rhombohedral YScN2 (R-3m, rhombohedral) | DFT-PBEsol | cell volume per atom 12.7 Å³ per atom
monoclinic ordered Ga0.75Al0.25As (Cm, monoclinic) | GFN1-xTB (tight binding) | cell volume per atom 23.4 Å³ per atom
In2Ga2AlSb5 (R3m), +0.75% biaxial strain in the (0001) plane | MACE-MPA-0+D3(BJ) (machine-learned potential) | cell volume per atom 31.4 Å³ per atom
monoclinic InNbP2I2 (P2/m, monoclinic) | vdW-DF-C09 | cell volume per atom 26.3 Å³ per atom